r2SCAN+rVV10 run on Ag2MgSiS4 in I-42m, (001) surface (remark: may be polar) finished: specific surface energy = 1.3 J/m^2